Simulation summary

amorphous InGaZnO4, nearest metal to an H on metal at an O vacancy holding two H (charge 0) by HSE06 on r²SCAN geometries (remark: such values missed their lab check; a learned potential made the glass; some sites include a lasting rearrangement of the glass) → size of the quadrupole coupling C_Q of ⁷¹Ga (mean over 7 sites where that is Ga) 14.9 MHz, size of the quadrupole coupling C_Q of ⁷¹Ga (lowest of 7 sites where that is Ga) 7.6 MHz, size of the quadrupole coupling C_Q of ⁷¹Ga (highest of 7 sites where that is Ga) 26.5 MHz, scatter (1σ) of the size of the quadrupole coupling C_Q of ⁷¹Ga (over 7 sites where that is Ga) 7.0 MHz